DFT results

Task: estimate the r²SCAN result for YAgO2 (R-3m) (remark: no self-trapped carrier was found).
Answer: self-trapping energy EST of a hole 0.00 eV

Task: estimate the r2SCAN+rVV10 result for Zr(HPO3)2 (P-3).
Answer: self-trapping energy EST of a hole 0.61 eV and position of the hole polaron level relative to the valence band edge 1.90 eV

Q: What does r²SCAN give for NaNbF6 (R-3)?
A: The self-trapping energy EST of a hole is 2.24 eV and the position of the hole polaron level relative to the valence band edge is 5.01 eV.

Q: What does r2SCAN+rVV10 give for ordered Sr0.5Ca0.5O (R-3m)?
A: The self-trapping energy EST of a hole is 0.29 eV and the position of the hole polaron level relative to the valence band edge is 1.04 eV.

Q: What does r2SCAN+rVV10 give for PbSb2F12 (P-1)?
A: The self-trapping energy EST of a hole is 1.62 eV and the position of the hole polaron level relative to the valence band edge is 4.48 eV.

Q: What does r2SCAN+rVV10 give for Mg2(CN2)Cl2 (P-3m1)?
A: The self-trapping energy EST of a hole is 0.56 eV and the position of the hole polaron level relative to the valence band edge is 1.45 eV.

Q: What does r²SCAN give for LiYF4 (I41/a)?
A: The self-trapping energy EST of a hole is 1.79 eV and the position of the hole polaron level relative to the valence band edge is 4.25 eV.

Q: What does r2SCAN+rVV10 give for CsYO2 (P63/mmc)?
A: The self-trapping energy EST of a hole is 0.32 eV and the position of the hole polaron level relative to the valence band edge is 1.20 eV.